Relaxed structures from a DFT study of an Al vacancy near the interface of Si3N4 on the polar faces of Al0.25Ga0.75N

They can include metastable forms and reference structures, such as a clean host or a free molecule. Learned potentials proposed many of the starting structures, and made any amorphous part.

A periodic cell (Al19Ga55H21N146Si50, charge +1, net moment 4 μB), relaxed in r2SCAN:
291
Lattice="11.4786 0 0 -0.4415 11.4701 0 -0.3003 -0.2072 23.7841" pbc="T T T"
H 7.27 10.323 0.002
N 10.193 1.207 0.46
N 0.039 6.635 0.525
N 9.171 4.413 0.67
N 6.986 1.986 0.767
N 3.83 2.72 0.823
N 0.747 3.527 0.826
N 6.088 5.029 0.758
N 2.124 8.902 0.819
N 10.556 9.684 0.797
N 4.299 11.086 0.763
N 1.631 0.425 0.916
N 3.099 5.805 0.92
N 8.303 7.372 0.906
N 5.24 8.047 0.894
N 7.465 10.428 0.986
Ga 8.736 2.503 1.233
Al 0.4 1.684 1.341
Ga 10.138 7.862 1.322
Al 9.246 10.972 1.298
Ga 6.536 0.283 1.41
Ga 3.353 0.899 1.423
Ga 5.686 3.191 1.392
Ga 2.575 4.1 1.447
Ga 10.948 4.876 1.391
Ga 7.832 5.576 1.44
Al 4.761 6.272 1.433
Ga 1.789 7.05 1.35
Al 0.832 10.194 1.38
Ga 6.987 8.637 1.522
Ga 3.899 9.335 1.477
N 8.785 2.518 3.24
N 9.225 10.941 3.216
N 0.354 1.757 3.256
N 5.657 3.32 3.349
N 10.96 4.847 3.301
N 1.734 7.106 3.34
N 10.102 7.845 3.281
N 0.854 10.086 3.288
N 6.524 0.206 3.353
N 3.482 0.954 3.365
N 2.572 4.057 3.393
N 7.819 5.551 3.362
N 4.814 6.326 3.35
N 6.947 8.619 3.428
N 3.891 9.323 3.411
Ga 1.679 0.446 3.903
Ga 10.093 1.244 3.926
Ga 6.994 2.011 3.921
Ga 9.197 4.289 3.94
Al 3.038 5.829 3.913
Ga 10.547 9.653 3.913
Ga 3.898 2.751 3.977
Ga 0.8 3.519 3.953
Al 6.08 5.059 3.966
Ga -0.032 6.611 3.979
Ga 8.328 7.349 3.967
Al 5.208 8.083 3.987
Al 2.13 8.858 3.951
Ga 7.452 10.436 3.952
Ga 4.334 11.129 4.015
N 2.995 5.835 5.842
N 5.346 7.975 5.838
N 1.918 8.786 5.812
N 1.682 0.468 5.88
N 10.095 1.231 5.883
N 7.005 1.967 5.894
N 3.886 2.763 5.923
N 0.77 3.543 5.912
N 9.25 4.302 5.892
N 6.105 5.025 5.854
N -0.037 6.54 5.933
N 8.351 7.358 5.905
N 10.525 9.658 5.868
N 7.431 10.457 5.909
N 4.421 11.368 5.914
Al 6.595 0.224 6.539
Ga 0.377 1.741 6.547
Ga 8.77 2.508 6.502
Ga 5.669 3.246 6.523
Ga 2.56 4.05 6.515
Al 10.975 4.795 6.512
Ga 7.869 5.56 6.483
Ga 4.759 6.295 6.526
Al 1.715 7.058 6.501
Ga 10.125 7.873 6.516
Ga 6.997 8.656 6.508
Ga 9.213 10.921 6.53
Ga 3.42 0.98 6.566
Ga 0.819 10.17 6.552
N 6.552 0.214 8.434
N 8.762 2.5 8.449
N 10.991 4.785 8.413
N 7.827 5.549 8.425
N 1.728 7.08 8.385
N 6.963 8.621 8.447
N 3.413 1.007 8.526
N 0.417 1.698 8.525
N 5.632 3.273 8.49
N 2.608 4.003 8.486
N 4.825 6.294 8.482
N 10.114 7.907 8.464
N 0.84 10.196 8.519
N 9.213 10.914 8.486
N 3.931 9.328 8.598
Ga 9.199 4.309 9.018
Al 6.112 5.021 9.04
Ga -0.042 6.596 9.019
Ga 8.326 7.352 9.001
Al 5.247 8.065 9.001
Ga 4.316 11.152 9.024
Ga 10.089 1.232 9.102
Ga 6.989 1.996 9.081
Al 3.898 2.755 9.091
Ga 0.837 3.512 9.12
Ga 3.022 5.808 9.09
Ga 2.135 8.852 9.083
Ga 7.435 10.401 9.078
Al 1.715 0.452 9.168
Ga 10.556 9.689 9.176
N 9.194 4.307 10.945
N 6.132 4.993 10.943
N -0.019 6.635 10.945
N 8.347 7.374 10.915
N 5.221 8.067 10.907
N 3.906 2.756 11.004
N 7.436 10.404 11.04
N 4.266 11.049 10.993
N 1.686 0.45 11.098
N 10.071 1.292 11.051
N 7.043 1.974 11.059
N 0.819 3.491 11.134
N 2.967 5.827 11.054
N 2.166 8.794 11.073
N 10.557 9.749 11.2
Ga 10.961 4.864 11.517
Ga 4.791 6.265 11.542
Ga 6.989 8.591 11.547
Ga 6.471 0.157 11.569
Al 8.789 2.575 11.57
Ga 5.679 3.222 11.606
Ga 7.867 5.617 11.57
Ga 10.098 7.897 11.59
Al 3.925 9.256 11.558
Ga 3.478 0.951 11.701
Al 0.35 1.703 11.652
Ga 2.607 4.036 11.738
Al 1.663 7.064 11.666
Ga 9.136 11.019 11.743
Ga 0.937 10.108 11.852
H 0.229 1.537 13.235
H 3.734 1.126 13.281
N 6.109 0.001 13.405
N 8.931 2.946 13.38
N 10.774 5.204 13.444
N 6.972 8.283 13.439
N 8.055 5.771 13.494
N 4.989 6.109 13.455
N 9.986 7.816 13.486
N 4.049 8.687 13.537
N 1.401 7.12 13.55
N 5.589 3.138 13.742
N 2.991 4.244 13.69
N 9.034 -0.008 13.793
N 1.557 9.81 13.807
H 6.573 3.375 13.927
H -0.04 4.535 13.859
Si 9.131 4.566 13.929
H 4.25 9.627 13.917
Si 8.388 7.417 13.999
Si 5.48 7.634 14.034
Si -0.226 6.838 14.11
Si 4.623 4.654 14.236
H 0.447 2.675 14.284
Si 2.382 8.337 14.309
H 9.335 10.968 14.344
Si 5.638 1.332 14.426
Si 6.971 11.169 14.469
Si 8.848 1.714 14.551
N 0.537 3.415 14.997
N 7.272 1.373 15.135
Si 0.889 10.599 15.097
Si 2.127 3.954 15.164
N 1.529 0.808 15.35
N 10.667 10.657 15.524
N 9.184 4.327 15.6
N 4.659 0.503 15.744
N 3.322 2.795 15.718
N 5.682 7.66 15.745
N 8.458 7.862 15.705
N 10.099 1.846 15.756
N 6.583 10.179 15.778
N -0.391 6.801 15.862
Si 10.597 3.471 16.028
N 4.735 4.847 15.956
N 2.805 8.049 16
Si -0.102 0.814 16.124
Si 3.025 1.181 16.103
H 9.024 5.125 16.201
N 1.95 5.294 16.254
Si 7.031 8.591 16.291
Si 9.798 7.595 16.745
Si 4.37 7.949 16.741
N 1.28 10.03 16.738
Si 5.272 10.882 16.767
H 6.437 2.077 16.919
Si 4.566 3.37 16.851
Si 0.482 5.776 17.011
Si 3.451 5.423 17.058
Si -0.369 10.207 17.146
Si 2.502 9.177 17.447
N 4.235 9.6 17.362
N 11.074 4.223 17.46
N 5.703 2.372 17.569
H 6.812 6.052 17.681
N 2.598 1.375 17.753
N 10.293 8.927 17.785
N -0.134 0.33 17.851
N 9.398 6.443 17.937
N 4.064 6.722 17.95
N 6.85 0.133 18.019
N 3.488 4.01 18.031
N 7.076 8.775 18.001
H 1.954 0.673 18.098
N 0.599 6.764 18.439
H 8.737 2.151 18.511
Si 7.925 6 18.642
Si 7.369 10.37 18.727
Si 2.668 2.737 18.789
Si 10.059 3.897 18.903
Si 5.914 1.282 19.012
N 9.646 2.216 18.961
N 8.354 4.436 19.187
Si 10.562 6.524 19.228
N 2.108 8.859 19.178
Si 10.361 0.696 19.27
N 8.977 10.685 19.343
Si 10.105 9.307 19.491
Si 6.501 8.136 19.571
Si 4.278 6.295 19.68
N 4.978 -0.056 19.798
N 1.299 3.037 19.808
Si 1.603 7.28 19.791
N 10.93 4.987 19.924
N 3.826 2.307 19.951
N 5.419 4.91 19.998
N 2.564 5.868 20.111
N 7.495 6.869 20.094
N 4.892 7.937 20.123
N 6.403 2.486 20.221
N 9.894 7.784 20.167
N 6.639 9.766 20.165
N 2.14 0.335 20.334
Si 7.114 4.053 20.29
N -0.029 9.9 20.438
Si 1.715 10.078 20.419
Si 1.123 4.663 20.464
Si 3.772 0.748 20.639
Si 4.896 3.379 20.605
Si 4.78 9.748 20.652
Si 1.123 1.603 20.899
N 10.985 0.945 20.985
H -0.39 10.711 20.959
Si 8.691 7.383 21.32
N 0.704 7.376 21.404
H 0.166 8.243 21.366
N 3.132 9.895 21.515
Si 7.258 10.107 21.766
N 8.363 0.296 21.999
N 7.344 4.331 22.025
N 0.774 4.837 22.174
N 9.544 6.037 22.204
N 8.202 8.758 22.166
H 7.56 0.839 22.341
N 4.067 0.954 22.315
N 4.503 3.656 22.255
N 5.526 10.16 22.25
Si 9.802 1.266 22.369
N 1.666 2.306 22.38
N 10.105 3.046 22.365
H 5.467 6.145 22.382
Si -0.166 6.249 22.494
Si 8.955 4.412 22.682
Si 5.762 4.757 22.793
Si 4.045 10.84 22.802
Si 3.419 2.422 22.89
Si 0.367 3.358 22.888
H 1.905 8.674 23.582
H 10.189 9.448 23.558
H 7.946 7.315 23.679
H 4.968 7.898 23.657

A periodic cell (Al19Ga55H21N146Si50, net moment 1 μB), relaxed in r2SCAN:
291
Lattice="11.4786 0 0 -0.4415 11.4701 0 -0.3003 -0.2072 23.7841" pbc="T T T"
H 7.266 10.325 0
N 10.193 1.206 0.461
N 0.036 6.634 0.523
N 9.169 4.413 0.669
N 6.986 1.986 0.767
N 3.829 2.719 0.822
N 0.746 3.527 0.825
N 6.087 5.031 0.756
N 2.123 8.902 0.816
N 10.552 9.684 0.791
N 4.299 11.083 0.764
N 1.631 0.426 0.918
N 3.101 5.805 0.918
N 8.299 7.374 0.903
N 5.238 8.047 0.893
N 7.464 10.428 0.984
Ga 8.736 2.503 1.23
Al 0.398 1.686 1.34
Ga 1.787 7.046 1.34
Ga 10.134 7.862 1.317
Al 9.243 10.974 1.296
Ga 6.534 0.283 1.408
Ga 3.356 0.899 1.42
Ga 5.685 3.194 1.389
Ga 2.576 4.1 1.443
Ga 10.946 4.876 1.387
Ga 7.83 5.577 1.437
Al 4.761 6.274 1.436
Al 0.829 10.195 1.372
Ga 6.983 8.638 1.525
Ga 3.9 9.334 1.48
N 8.785 2.52 3.238
N 9.223 10.944 3.213
N 0.354 1.759 3.255
N 5.658 3.323 3.346
N 10.959 4.848 3.297
N 1.73 7.104 3.331
N 10.099 7.847 3.276
N 0.847 10.088 3.28
N 6.523 0.208 3.351
N 3.483 0.955 3.363
N 2.572 4.059 3.389
N 7.818 5.554 3.359
N 4.814 6.332 3.351
N 6.944 8.623 3.428
N 3.885 9.323 3.414
Ga 1.679 0.448 3.899
Ga 10.092 1.246 3.927
Ga 6.993 2.013 3.92
Ga 9.195 4.292 3.939
Al 3.041 5.832 3.91
Al 2.123 8.857 3.922
Ga 10.541 9.655 3.909
Ga 3.899 2.753 3.974
Ga 0.801 3.522 3.951
Al 6.079 5.064 3.968
Ga -0.037 6.611 3.974
Ga 8.322 7.353 3.97
Al 5.208 8.088 4.023
Ga 7.45 10.437 3.954
Ga 4.336 11.13 4.018
N 2.998 5.842 5.837
N 1.864 8.778 5.789
N 1.685 0.471 5.877
N 10.098 1.233 5.882
N 7.008 1.972 5.891
N 3.889 2.766 5.918
N 0.773 3.548 5.909
N 9.251 4.305 5.889
N 6.107 5.027 5.852
N -0.04 6.543 5.927
N 8.356 7.362 5.904
N 5.314 8.02 5.857
N 10.523 9.66 5.864
N 7.432 10.459 5.908
N 4.426 11.374 5.913
Al 6.597 0.228 6.537
Ga 0.379 1.749 6.549
Ga 8.771 2.512 6.503
Ga 5.672 3.254 6.523
Ga 2.567 4.057 6.515
Al 10.975 4.796 6.512
Ga 7.868 5.566 6.482
Ga 4.773 6.33 6.516
Al 1.708 7.042 6.501
Ga 10.12 7.875 6.518
Ga 6.973 8.65 6.501
Ga 9.207 10.924 6.533
Ga 3.425 0.985 6.568
Ga 0.799 10.187 6.559
N 6.556 0.222 8.433
N 8.765 2.507 8.447
N 10.995 4.791 8.409
N 7.832 5.555 8.423
N 1.731 7.091 8.377
N 6.969 8.628 8.445
N 3.416 1.015 8.523
N 0.42 1.704 8.522
N 5.635 3.279 8.484
N 2.611 4.012 8.478
N 4.832 6.301 8.475
N 10.119 7.914 8.463
N 0.842 10.203 8.518
N 9.216 10.92 8.486
N 3.935 9.339 8.622
Ga 9.203 4.316 9.022
Al 6.114 5.027 9.041
Ga -0.038 6.601 9.023
Ga 8.328 7.359 9.005
Al 5.259 8.066 9.004
Ga 4.323 11.171 9.036
Ga 10.091 1.239 9.105
Ga 6.991 2.006 9.088
Al 3.901 2.767 9.099
Ga 0.844 3.52 9.128
Ga 3.03 5.816 9.091
Ga 2.131 8.856 9.097
Ga 7.436 10.406 9.084
Al 1.718 0.461 9.172
Ga 10.556 9.696 9.186
N 9.198 4.314 10.945
N 6.135 4.998 10.937
N -0.014 6.641 10.943
N 8.352 7.38 10.915
N 5.226 8.078 10.905
N 10.072 1.298 11.05
N 3.906 2.769 10.998
N 2.968 5.843 11.035
N 7.437 10.412 11.043
N 4.268 11.058 10.996
N 1.689 0.457 11.094
N 7.045 1.983 11.059
N 0.821 3.497 11.128
N 2.171 8.805 11.074
N 10.56 9.757 11.204
Ga 10.969 4.867 11.523
Ga 4.789 6.269 11.549
Ga 6.473 0.17 11.582
Al 8.79 2.581 11.574
Ga 5.674 3.231 11.627
Ga 7.865 5.622 11.575
Ga 10.103 7.902 11.597
Ga 6.992 8.596 11.554
Al 3.932 9.264 11.57
Ga 3.478 0.973 11.706
Al 0.353 1.71 11.653
Al 1.671 7.069 11.672
Ga 2.606 4.06 11.779
Ga 9.134 11.028 11.755
Ga 0.944 10.119 11.867
H 0.226 1.511 13.229
H 3.728 1.129 13.284
N 6.094 0.012 13.411
N 8.943 2.948 13.38
N 10.793 5.204 13.448
N 5.009 6.112 13.446
N 6.981 8.286 13.442
N 8.075 5.774 13.491
N 1.394 7.154 13.542
N 9.993 7.821 13.49
N 4.057 8.695 13.537
N 5.576 3.146 13.721
N 2.952 4.28 13.652
N 9.022 -0.001 13.797
N 1.573 9.835 13.808
H 6.548 3.396 13.938
H -0.016 4.538 13.868
Si 9.147 4.569 13.929
H 4.261 9.633 13.923
Si 8.395 7.418 13.999
Si 5.487 7.623 14.031
Si -0.213 6.845 14.11
Si 4.555 4.66 14.205
H 0.443 2.653 14.288
Si 2.385 8.348 14.304
Si 5.602 1.346 14.438
H 9.321 10.974 14.35
Si 6.956 11.185 14.476
Si 8.838 1.724 14.559
N 0.55 3.391 14.997
N 7.258 1.387 15.136
Si 2.171 3.902 15.113
Si 0.894 10.607 15.102
N 1.523 0.809 15.368
N 10.668 10.651 15.524
N 9.2 4.323 15.597
N 3.369 2.742 15.7
N 5.686 7.66 15.744
N 8.463 7.861 15.706
N 4.656 0.467 15.761
N 10.093 1.839 15.763
N 6.586 10.18 15.78
N 4.708 4.84 15.937
N -0.385 6.796 15.862
Si 10.614 3.46 16.021
N 2.806 8.051 15.995
Si -0.102 0.811 16.129
Si 3.021 1.181 16.135
H 9.041 5.117 16.203
N 1.948 5.258 16.238
Si 7.033 8.591 16.286
Si 9.803 7.588 16.742
Si 4.369 7.933 16.738
N 1.281 10.025 16.742
Si 4.537 3.35 16.831
Si 5.266 10.867 16.769
H 6.423 2.071 16.917
Si 3.441 5.399 17.045
Si 0.498 5.755 16.998
Si -0.369 10.202 17.145
Si 2.506 9.168 17.444
N 4.242 9.579 17.378
N 11.072 4.212 17.462
N 5.696 2.372 17.573
H 6.809 6.048 17.681
N 2.592 1.355 17.782
N 10.296 8.92 17.786
N -0.148 0.319 17.854
N 9.396 6.437 17.933
N 4.051 6.707 17.943
N 6.851 0.125 18.023
N 3.49 4.009 18.046
N 7.08 8.77 17.999
H 2.033 0.62 18.187
N 0.604 6.75 18.434
H 8.745 2.141 18.488
Si 7.925 5.995 18.639
Si 7.369 10.363 18.726
Si 2.666 2.737 18.784
Si 10.059 3.889 18.9
Si 5.915 1.282 19.001
N 9.639 2.208 18.97
N 8.351 4.431 19.187
Si 10.565 6.515 19.217
N 2.104 8.852 19.181
Si 10.358 0.688 19.268
N 8.975 10.674 19.353
Si 10.107 9.299 19.489
Si 6.497 8.129 19.563
Si 4.271 6.282 19.666
N 4.975 -0.056 19.801
N 1.29 3.031 19.812
Si 1.602 7.271 19.786
N 10.925 4.981 19.925
N 3.803 2.311 19.975
N 5.422 4.909 20.008
N 2.562 5.864 20.121
N 7.495 6.866 20.092
N 4.89 7.928 20.117
N 6.395 2.482 20.222
N 9.898 7.774 20.163
N 6.635 9.758 20.164
Si 7.106 4.05 20.285
N 2.137 0.323 20.356
N -0.031 9.892 20.445
Si 1.714 10.068 20.426
Si 1.121 4.657 20.459
Si 3.77 0.748 20.641
Si 4.889 3.377 20.602
Si 4.778 9.742 20.647
Si 1.122 1.601 20.899
N 10.983 0.94 20.988
H -0.391 10.706 20.961
Si 8.691 7.378 21.313
N 0.702 7.373 21.407
H 0.162 8.238 21.366
N 3.134 9.881 21.521
Si 7.258 10.1 21.761
N 8.362 0.289 22.002
N 7.343 4.326 22.025
N 0.771 4.834 22.173
N 9.541 6.033 22.204
N 8.205 8.753 22.164
H 7.558 0.834 22.337
N 4.068 0.947 22.321
N 4.504 3.654 22.259
N 5.527 10.153 22.251
Si 9.802 1.262 22.363
N 1.663 2.301 22.384
N 10.103 3.042 22.367
H 5.47 6.147 22.384
Si -0.169 6.246 22.488
Si 8.952 4.41 22.679
Si 5.761 4.756 22.788
Si 4.046 10.832 22.799
Si 3.419 2.419 22.886
Si 0.366 3.355 22.886
H 1.908 8.676 23.579
H 10.179 9.446 23.552
H 7.942 7.32 23.676
H 4.965 7.9 23.656

A periodic cell (Al19Ga55H21N146Si50, charge +2, net moment 1 μB), relaxed in r2SCAN:
291
Lattice="11.4786 0 0 -0.4415 11.4701 0 -0.3003 -0.2072 23.7841" pbc="T T T"
H 7.253 10.329 0.003
N 10.189 1.211 0.465
N 0.031 6.636 0.53
N 9.17 4.414 0.674
N 6.983 1.991 0.765
N 3.828 2.725 0.823
N 0.743 3.527 0.831
N 6.086 5.034 0.757
N 2.124 8.908 0.814
N 10.549 9.687 0.793
N 4.298 11.089 0.767
N 1.629 0.432 0.916
N 8.29 7.375 0.904
N 5.235 8.055 0.884
N 3.08 5.802 1.032
N 7.459 10.433 0.986
Ga 8.734 2.501 1.238
Al 0.386 1.677 1.346
Ga 10.117 7.872 1.323
Al 9.238 10.976 1.298
Ga 6.535 0.289 1.414
Ga 3.353 0.892 1.424
Ga 5.69 3.192 1.399
Ga 10.935 4.873 1.399
Ga 7.841 5.579 1.446
Ga 1.715 7.105 1.376
Al 0.82 10.205 1.375
Ga 2.541 4.011 1.478
Al 4.837 6.296 1.452
Ga 6.988 8.649 1.533
Ga 3.902 9.347 1.485
N 8.783 2.519 3.243
N 9.221 10.943 3.217
N 0.354 1.76 3.26
N 10.956 4.846 3.305
N 4.79 6.326 3.342
N 1.738 7.095 3.331
N 10.098 7.845 3.281
N 0.846 10.085 3.281
N 6.522 0.21 3.354
N 3.478 0.96 3.365
N 5.654 3.323 3.351
N 2.572 4.072 3.396
N 7.81 5.555 3.363
N 6.937 8.62 3.431
N 3.882 9.326 3.415
Ga 1.676 0.447 3.909
Ga 10.089 1.243 3.934
Ga 6.994 2.011 3.931
Al 2.123 8.866 3.933
Ga 10.538 9.656 3.916
Ga 3.906 2.747 3.989
Ga 0.786 3.518 3.969
Ga 9.187 4.289 3.95
Al 6.078 5.056 3.98
Al 3.036 5.831 3.961
Ga -0.052 6.606 3.987
Ga 8.317 7.353 3.982
Al 5.204 8.099 4.042
Ga 7.448 10.437 3.963
Ga 4.336 11.135 4.014
N 1.861 8.771 5.796
N 1.683 0.467 5.884
N 10.096 1.23 5.887
N 7.004 1.97 5.899
N 3.886 2.766 5.927
N 0.774 3.545 5.918
N 9.249 4.303 5.896
N 6.1 5.025 5.859
N 2.995 5.838 5.86
N -0.037 6.543 5.932
N 8.354 7.359 5.911
N 5.297 8.022 5.866
N 10.524 9.656 5.869
N 7.43 10.453 5.914
N 4.427 11.39 5.911
Al 6.605 0.227 6.547
Ga 8.771 2.509 6.512
Ga 5.672 3.253 6.535
Ga 2.564 4.051 6.537
Al 10.972 4.794 6.522
Ga 7.865 5.565 6.491
Ga 4.778 6.336 6.533
Al 1.706 7.04 6.523
Ga 10.115 7.873 6.527
Ga 6.961 8.642 6.505
Ga 9.206 10.919 6.54
Ga 3.416 0.987 6.58
Ga 0.374 1.743 6.558
Ga 0.797 10.185 6.571
N 6.555 0.216 8.44
N 10.994 4.787 8.418
N 7.829 5.549 8.431
N 1.731 7.084 8.397
N 3.414 1.009 8.534
N 0.419 1.699 8.53
N 8.765 2.501 8.455
N 5.633 3.273 8.497
N 2.61 4.005 8.497
N 4.828 6.295 8.493
N 10.118 7.908 8.471
N 6.966 8.621 8.452
N 0.842 10.197 8.527
N 9.216 10.915 8.492
N 3.932 9.333 8.648
Ga 9.2 4.31 9.028
Ga -0.043 6.595 9.034
Ga 8.327 7.354 9.01
Al 5.262 8.058 9.017
Ga 4.324 11.171 9.046
Ga 10.09 1.233 9.113
Ga 6.994 1.999 9.092
Al 3.902 2.758 9.106
Ga 0.837 3.513 9.134
Al 6.115 5.021 9.051
Ga 3.03 5.809 9.104
Ga 2.122 8.85 9.113
Ga 7.437 10.398 9.087
Al 1.715 0.455 9.182
Ga 10.553 9.69 9.191
N 8.351 7.374 10.923
N 5.224 8.069 10.92
N 3.91 2.755 11.015
N 9.198 4.308 10.953
N 6.136 4.993 10.953
N -0.014 6.635 10.956
N 7.44 10.405 11.047
N 4.27 11.048 11.006
N 1.687 0.449 11.106
N 10.074 1.293 11.06
N 7.046 1.975 11.066
N 0.822 3.492 11.143
N 2.971 5.827 11.066
N 2.17 8.794 11.088
N 10.56 9.749 11.209
Ga 10.963 4.864 11.53
Ga 6.478 0.159 11.582
Al 8.793 2.576 11.582
Ga 5.683 3.222 11.619
Ga 7.871 5.618 11.581
Ga 4.796 6.264 11.555
Ga 10.1 7.897 11.602
Ga 6.995 8.592 11.559
Al 3.93 9.255 11.58
Ga 3.477 0.951 11.717
Al 0.351 1.703 11.665
Ga 2.611 4.035 11.747
Al 1.667 7.061 11.682
Ga 9.138 11.02 11.756
Ga 0.938 10.109 11.869
H 0.232 1.539 13.247
H 3.716 1.119 13.292
N 6.115 0.006 13.416
N 8.936 2.947 13.391
N 6.978 8.284 13.45
N 10.779 5.204 13.456
N 8.06 5.772 13.504
N 4.993 6.11 13.467
N 9.993 7.816 13.497
N 4.054 8.689 13.55
N 1.408 7.118 13.563
N 3 4.246 13.703
N 9.042 -0.008 13.802
N 5.598 3.138 13.753
N 1.561 9.81 13.816
H 6.583 3.376 13.933
H -0.035 4.535 13.871
Si 9.136 4.567 13.942
H 4.254 9.628 13.934
Si 8.394 7.417 14.01
Si 5.486 7.636 14.046
Si -0.22 6.838 14.122
H 0.453 2.678 14.3
Si 4.636 4.655 14.251
Si 2.386 8.337 14.321
Si 5.653 1.336 14.443
H 9.343 10.968 14.353
Si 6.98 11.169 14.478
Si 8.857 1.715 14.562
N 0.544 3.419 15.012
N 7.283 1.373 15.149
Si 0.896 10.602 15.106
Si 2.133 3.955 15.179
N 1.536 0.811 15.359
N 10.674 10.66 15.533
N 9.19 4.329 15.613
N 3.331 2.798 15.725
N 8.466 7.862 15.716
N 4.669 0.508 15.754
N 10.106 1.849 15.769
N 5.689 7.661 15.756
N 6.59 10.179 15.787
N -0.382 6.803 15.874
Si 10.603 3.474 16.042
N 4.746 4.849 15.969
N 2.812 8.051 16.012
Si -0.095 0.817 16.133
Si 3.033 1.185 16.11
H 9.028 5.128 16.212
N 1.959 5.297 16.267
Si 7.038 8.592 16.3
N 1.288 10.035 16.747
Si 9.806 7.597 16.755
Si 4.377 7.952 16.751
Si 5.28 10.883 16.775
H 6.446 2.081 16.93
Si 4.574 3.372 16.862
Si 0.49 5.778 17.021
Si 3.461 5.425 17.069
Si -0.362 10.209 17.154
N 4.243 9.603 17.373
N 11.082 4.227 17.476
Si 2.51 9.181 17.454
N 5.711 2.374 17.582
H 6.82 6.051 17.692
N 2.605 1.38 17.762
N 10.304 8.928 17.796
N -0.127 0.332 17.861
N 6.86 0.134 18.028
N 3.497 4.014 18.044
N 9.407 6.446 17.95
N 4.072 6.725 17.961
N 7.084 8.776 18.011
H 1.961 0.676 18.104
H 8.756 2.155 18.498
N 0.609 6.763 18.454
Si 7.934 6.003 18.652
Si 7.379 10.37 18.734
Si 2.672 2.742 18.794
Si 10.071 3.899 18.919
Si 5.928 1.281 19.019
N 9.652 2.219 18.975
N 8.366 4.44 19.203
Si 10.57 6.528 19.238
N 2.115 8.863 19.188
Si 10.367 0.697 19.274
N 8.984 10.685 19.356
Si 10.115 9.31 19.5
Si 6.508 8.139 19.577
Si 4.287 6.301 19.687
N 4.986 -0.051 19.808
N 1.303 3.042 19.818
Si 1.613 7.285 19.798
N 10.943 4.992 19.946
N 3.819 2.316 19.969
N 5.428 4.916 20.015
N 2.575 5.874 20.13
N 7.501 6.872 20.105
N 4.9 7.94 20.134
N 6.402 2.49 20.232
N 9.905 7.786 20.181
N 6.645 9.769 20.173
N 2.146 0.338 20.343
Si 7.118 4.054 20.293
Si 1.721 10.082 20.427
Si 1.141 4.67 20.47
N -0.021 9.901 20.453
Si 3.778 0.753 20.642
Si 4.897 3.385 20.609
Si 4.787 9.75 20.657
Si 1.128 1.605 20.901
N 10.99 0.949 20.994
H -0.383 10.711 20.974
Si 8.694 7.389 21.325
N 0.715 7.383 21.422
H 0.179 8.252 21.381
N 3.138 9.895 21.525
Si 7.265 10.11 21.771
N 8.367 0.3 22.005
N 7.35 4.331 22.033
N 0.8 4.848 22.198
N 9.548 6.038 22.213
N 8.208 8.761 22.179
H 7.563 0.844 22.341
N 4.075 0.956 22.322
N 4.497 3.67 22.265
N 5.532 10.16 22.261
Si 9.807 1.267 22.366
N 1.668 2.309 22.388
N 10.115 3.052 22.372
H 5.469 6.151 22.393
Si -0.168 6.255 22.488
Si 8.96 4.416 22.686
Si 5.774 4.758 22.785
Si 4.05 10.84 22.802
Si 3.421 2.42 22.884
Si 0.367 3.358 22.887
H 4.978 7.925 23.648
H 1.902 8.684 23.576
H 10.172 9.448 23.554
H 7.933 7.327 23.677
